{"compound": "Au at the Σ7 (321)[1̄11] STGB of bcc Mo", "system": "Γ = 1/0.93 atoms/nm²", "method": "RPBE", "remark": "only its sign in r2SCAN was checked against measurements", "solute-induced change in the work of separation per solute atom in the Rice-Wang model, lowest-energy site on either fracture surface (negative = embrittling) [eV]": -1.26}
{"compound": "W segregated at the Σ9 (221)[11̄0] symmetric tilt grain boundary in fcc Ir", "system": "Γ = 1/0.89 atoms/nm²", "method": "RPBE", "remark": "only its sign in r2SCAN was checked against measurements", "solute-induced change in the work of separation per solute atom in the Rice-Wang model, lowest-energy site on either fracture surface (negative = embrittling) [eV]": -0.19}